[DFT (r2SCAN)] silicon dangling bond back-bonded to three N atoms with an O atom added, near the interface of Si₃N₄ on the polar faces of Al₀.₂₅Ga₀.₇₅N, interface 2 between Al₀.₂₅Ga₀.₇₅N (N face, (000-1)) and amorphous Si₃N₄, 1.0 Å into the Si₃N₄ (remark: one site in one model; a metastable level in HSE06; a lower structure may be missing; the passivant also bonds to other atoms; the same calculation in HSE06 missed its lab check): 0/-1 CTL relative to the Al₀.₂₅Ga₀.₇₅N VBM = 0.62 eV
[TASK] near-interface V_N–H defect in the Al₂O₃/Al₀.₂₅Ga₀.₇₅N(0001) stack, distance from interface 1 1.5 Å, within Al₀.₂₅Ga₀.₇₅N, (0001) Ga-face in contact with Al₂O₃ (remark: one site in one model; the passivant doesn't stay bonded at the defect; includes a wider rearrangement of the stack; its depth differs with its charge; the same calculation in HSE06 missed its lab check): +4/+2 CTL relative to the Al₀.₂₅Ga₀.₇₅N VBM = 1.75 eV, +2/0 CTL relative to the Al₀.₂₅Ga₀.₇₅N VBM = 1.95 eV
[hybrid DFT (HSE06)] O vacancy near the interface of SiO₂ on the polar faces of Al₀.₂₅Ga₀.₇₅N, 2.7 Å inside the a-SiO₂ layer, measured from interface 2 with the N-face (000-1) of Al₀.₂₅Ga₀.₇₅N, site bonded to 2 Si atoms (remark: one site in one model; includes a wider rearrangement of the stack; not converged with the cell's size; this method missed its lab check): +2/0 CTL relative to the Al₀.₂₅Ga₀.₇₅N VBM = 3.47 eV, conduction band minimum of Al₀.₂₅Ga₀.₇₅N minus the (+2/0) charge transition level = 0.25 eV, (+2/0) charge transition level above the a-SiO₂ VBM = 4.32 eV, E_CBM(a-SiO₂) − ε(+2/0) = 3.16 eV